crystal, case, theory, remark, ¹⁷O NMR quadrupolar coupling parameter C_Q [MHz]
InGaZnO4 in the amorphous state, "O atom (bonded to 2 In, 1 Ga and 1 Zn; 2.72 Å from the defect) at an O vacancy (charge +2; the missing O was bonded to 1 In and 3 Zn; nearest metals Zn at 2.2 Å, In at 2.2 Å, Zn at 2.4 Å, Zn at 2.5 Å and Zn at 3.3 Å)", HSE06 on r²SCAN geometries, such values missed their lab check; a learned potential made the glass, -3.05